An O atom (of a hydroxyl; neighbours In at 2.10 Å (which has 5 O), In at 2.10 Å (6 O); H at 0.990 Å; 0.99 Å from the defect) at interstitial H (charge +1; as a hydroxyl; nearest metals Ga at 2.5 Å, In at 2.7 Å, In at 2.7 Å, In at 2.8 Å and Zn at 3.1 Å) in low-density non-crystalline InGaZnO4 (mass density 5.53 g/cm³) (1 eV broadening, energy scale calibrated to ZnO's measured peak) was studied in r2SCAN with a full core hole (remark: not checked against measurements; a learned potential made the glass), where its oxygen K-edge photoabsorption cross section at peak 1 of 2 equals 0.66 Mb and its oxygen K-edge photoabsorption cross section at peak 2 of 2 equals 1.50 Mb.